DFT results

Calculations on an osmium dopant on a gallium site (Os_Ga) in monoclinic IGZO (InGaZnO4) [No. 10] (Ga and Zn ordered in rows, charge +3, spin 1, about Cs symmetry, nucleus: Os with 5 O at 1.76 to 2.06 Å, part of the defect and with the most spin) with PBEsol on HSE06 geometries yield an atomic spin population (Voronoi partitioning) of 1.082 electrons.